formula; space group; system; functional; remark; surface energy [J/m2]
LaPdSn; Pnma; (001) surface, 7.9 Å film; DFT-PBEsol; -; 1.29
ZrPt7Ge2; I4/mmm; (100) surface plane, 8.0 Å film; rev-vdW-DF2; doubtful: it includes the strain energy of another functional's geometry; 1.95
SrCrNiP2; I-4m2; (100) surface, 11.4 Å film; DFT (LDA); doubtful: it includes the strain energy of another functional's geometry; 1.76
Fe5Pt2PdNi2; P4/mmm; (110) surface plane, 5.6 Å film; DFT-HSE06; doubtful: it includes the strain energy of another functional's geometry; 1.92
LaFe2Si; R3m; (11-20) surface, 7.8 Å film; PET-OMat-S (machine-learned potential); -; 1.52
Zr2VN3; Immm; (010) surface plane, 6.7 Å film; DFT-r2SCAN; doubtful: it includes the strain energy of another functional's geometry; 1.66
MoPd3; R-3m; (10-10) surface plane, 7.9 Å film; DFT-r2SCAN; -; 2.04
MnSbTe; P21/c; (001) surface plane, 8.9 Å film; WC; doubtful: it includes the strain energy of another functional's geometry; 0.71
TaSi; P213; (001) surface plane, 5.0 Å film; DFT-r2SCAN; -; 2.23
Y2FeC2; C2/m; (001) surface plane, 11.3 Å film; HSE12s; doubtful: it includes the strain energy of another functional's geometry; 1.92
Rh8Sn; I4/mmm; (100) surface plane, 8.1 Å film; PET-OMat-S (machine-learned potential); -; 2.11
Mg3WO6; P21/c; (001) surface plane, 11.3 Å film; rev-vdW-DF2; doubtful: it includes the strain energy of another functional's geometry; 1.42
NbRhAl2; P4/mmm; (110) surface plane, 8.3 Å film; DFT-HSE06; doubtful: it includes the strain energy of another functional's geometry; 2.07
Hf3RhCo2; P4/mmm; (101) surface plane, 11.9 Å film; SevenNet-l3i5 (machine-learned potential); -; 1.47
Au3In4Sn2; I-4m2; (100) surface plane, 9.3 Å film; HSEsol; doubtful: it includes the strain energy of another functional's geometry; 0.71
Sc4ZrZn; P4/mmm; (110) surface plane, 4.5 Å film; PET-MAD-S 1.6 (machine-learned potential); -; 1.18